compound & space group & system & expt. & functional & result \\
\hline
CsAs4O6Cl & P6/mmm, no. 191 & - & - & the Wannier-Mott model (on r²SCAN's masses and permittivity) & excitonic binding energy E_B from the Mott–Wannier model 0.607 eV; exciton Bohr radius (Wannier-Mott model) 3.4 Å \\
ilmenite-type MgMnO3 & - & - & - & r2SCAN meta-GGA & calculated energy band gap 2.8 eV \\
ZrS2 (zirconium disulphide) & P63mc, no. 186 & - & ZrS2 (P-3m1): cohesive energy = 5.98 eV per atom (heats of formation); ZrS2 (hexagonal, P-3m1): density = 3.82 g/cm³ (298 K) & DFT (PBE) & theoretical density 3.19 g/cm3; energy above the lowest-energy combination of other phases -51 meV atom⁻¹; cohesive energy of the solid 5.67 eV/atom \\
Ca(HF2)2 & Fddd & - & - & DFT (PBE) & V/N 11 Å3/atom \\
EuZnSn & P63mc, no. 186 & - & - & r²SCAN+rVV10 & largest atomic magnetic moment 6.82 μB; magnetization 1.12 T; absolute spin polarisation at the Fermi level 79 %; energy change from FM to the most stable non-FM ordering 13 meV per magnetic atom \\
LuBiF6 & P-6, no. 174 & - & - & HSE06 hybrid DFT & calculated minimum direct band gap 7.19 eV; theoretical density 7.33 g/cm3; energy above the lowest-energy combination of other phases 29 meV atom⁻¹ \\
Cs2CrSnCl6 & C2/c, no. 15 & - & - & r²SCAN+U+rVV10 & theoretical density 3.44 g/cm3; energy above the lowest-energy combination of other phases 37 meV atom⁻¹ \\
Sr3Cr2O5 & Immm, no. 71 & - & - & r²SCAN+U & magnetic moment 0.0 μ_B/atom \\
TiWOs2B2 & P-62m & no spin & - & r2SCAN meta-GGA & shear modulus 190 GPa; modulus of elasticity 479 GPa \\
MgCN2 & R-3m & - & - & r2SCAN meta-GGA & V/N 11 Å3/atom \\
Ni2SnSi & Pmmn, no. 59 & - & - & r2SCAN meta-GGA & heat of formation -0.3 eV/atom \\
Na3ZrF6 & C2/m, no. 12 & - & - & r2SCAN meta-GGA & largest atomic magnetic moment 0.34 μB; magnetization 0.00 T; energy change from FM to the most stable non-FM ordering -8 meV per magnetic atom \\
TlSbSe2 & C2/m, no. 12 & - & - & r2SCAN meta-GGA & theoretical density 6.91 g/cm3; energy above the lowest-energy combination of other phases -11 meV atom⁻¹; cohesive energy of the solid 2.81 eV/atom \\
Ra2SbCl & Fm-3m, no. 225 & - & - & HSEsol & heat of formation -1.6 eV/atom \\
BaPt3B2 & P6/mmm, no. 191 & - & - & r2SCAN meta-GGA & shear modulus 63 GPa; modulus of elasticity 168 GPa \\
Cu3AlS4 & I-42m, no. 121 & metal: Li, role: anode & - & r²SCAN+rVV10 & average voltage vs. Li down to 0.05 V 1.73 V; lithium storage capacity with a lower cutoff voltage of 0.05 V 620 mAh/g; volume change on Li uptake down to 0.05 V 63 % \\